{"compound": "trigonal MgCd3SSe3", "space_group": "P3m1", "method": "PBEsol", "Debye temperature from elastic constants [K]": 197.6}
{"compound": "monoclinic BaSrCdLaTe4", "space_group": "P2/m", "method": "HSE06", "Debye temperature from elastic constants [K]": 171.4}